DFT results

According to DFT (r2SCAN), neutral oxygen at an interstitial site (Oᵢ) in Mg₂AgF₅ (magnesium silver fluoride) (space group Cmcm) (cell size N_atoms = 48) has a total spin moment ms of the cell of 2 μB and a maximum local spin moment of 1.163 μB. At the r2SCAN+D3(BJ) level, a neutral vacant mercury site (Va_Hg) (site 1 of 3) in ordered Hg₀.₃₇₅Zn₀.₆₂₅S (space group Pm) (cell size N_atoms = 32) (remark: doubtful: the moment doesn't fit the electron count, so bands are partly filled on this k-mesh) shows a total spin moment ms of the cell of 1.021 μB and a maximum local spin moment of 0.278 μB. At the r2SCAN+rVV10 level, molybdenum-site vanadium in Tl₂MoO₄ (thallium molybdenum oxide) (space group C2) (sublattice concentration 1/4) shows a total spin moment ms of the cell of 1 μB and a maximum local spin moment of 0.244 μB. According to DFT-PBEsol, a neutral F vacancy in HfVF6 (space group Fm-3m) (32-atom cell) has a total spin moment ms of the cell of 13 μB and a maximum local spin moment of 2.257 μB. At the HISS level, a neutral Ba vacancy (site 2 of 2) in BaSb (space group P-62m) (36-atom cell) (remark: doubtful) shows a total spin moment ms of the cell of 2 μB. At the DFT-PBEsol level, oxygen-site phosphorus (P_O) in hexagonal delafossite ScCuO₂ (sublattice concentration 1/16) shows a total spin moment ms of the cell of 1 μB and a maximum local spin moment of 0.208 μB. At the DFT (LDA) level, silicon-site gallium (Ga_Si) in C2 N4 Si1 (space group Pn-3m) (sublattice concentration 1/8) (remark: doubtful: the moment doesn't fit the electron count, so bands are partly filled on this k-mesh) shows a total spin moment ms of the cell of 0.747 μB and a maximum local spin moment of 0.056 μB. According to DFT-PBEsol, Ge substituting for Ga (site 1 of 2) in GaAl3As4 (space group Cm) (1 in 4) (remark: doubtful) has a total spin moment ms of the cell of 0.444 μB and a maximum local spin moment of 0.068 μB.